We ran N12 on the (100) surface of NpFe2Si2 (I4/mmm) (7.8 Å film) (remark: doubtful) and found that its workfunction is 4.0 eV.

When the (11$\bar{2}$0) surface of B$_{5}$SbAs$_{4}$ (R3m) (6.9 Å film) is calculated with DFT-PBEsol, the electron affinity χ is 4.8 eV.

When a tungsten-on-tantalum substitution in TiTaRuCo (Pmmm) (1 in 8) is calculated with SevenNet-l3i5 (machine-learned potential), the energy of substitution is 0.6 eV.

We ran SevenNet-l3i5 (machine-learned potential) on Pd3Ni2 (C2/c) and found that its formation energy from the elements is 0.0 eV per atom.